Simulation summary

At the hybrid DFT (HSE06) level, TiNi2Ga (P4/mmm) (-0.8% biaxial strain in the (001) plane) shows a density of states within about 0.2 eV of the Fermi energy of 0.517 states/eV per atom and an avg. Fermi velocity v_F of 3.909 10⁵ m/s.
At the PET-OMAD-S (machine-learned potential) level, the strontium copper oxide Sr2Cu2O5 (Pbam) (-2.4% uniaxial strain along [100]) shows a volume per atom of 12 Å3/atom.